Calculated properties

ZrTa$_3$C$_4$ (space group #139) was studied in DFT (r2SCAN), where its incompressibility equals 312 GPa.
Within DFT (r2SCAN), Ca$_2$ZnSn (space group #11) is found to have an incompressibility of 39 GPa.